First-principles data

tetragonal NbSn2 (space group I4/mcm), (100) face, 10.3 Å thick layer; HSE; work function φ 4.6 eV
orthorhombic Au4Pd3 (space group Immm); GGA-PBEsol; bulk elastic modulus 189 GPa
chalcopyrite CuAlSe2, C-on-Se substitution (C_Se), dopant: C, 12.5%; SCAN; total spin moment per cell 0.057 μB; largest on-site spin moment 0.034 μB
hcp Ba (space group P63/mmc), (0001) face, 3.6 Å thick layer; HSE (remark: doubtful: it includes the strain energy of another functional's geometry); E_surf 0.3 J/m²